First-principles data

amorphous oxide of In and Ga in the atomic ratio 3:1, O atom (bonded to 2 In and 2 Ga; 3.62 Å from the defect) at an O vacancy holding one H (charge +1; as H on metal; the missing O was bonded to 4 In; nearest metals In at 1.9 Å, In at 2.3 Å, In at 2.6 Å, In at 2.8 Å and In at 3.3 Å)
functional: HSE06 on r2SCAN geometries
remark: such values missed their lab check; a learned potential made the glass
quadrupole coupling C_Q of ¹⁷O: -2.30 MHz

amorphous oxide of In and Zn in the atomic ratio 2:1, O atom (bonded to 3 In and 1 Zn at 2.04 to 2.41 Å), quenched sample no. 4, free of defects
functional: LAK on r2SCAN geometries
remark: such values missed their lab check; a learned potential made the glass
quadrupole coupling C_Q of ¹⁷O: 3.94 MHz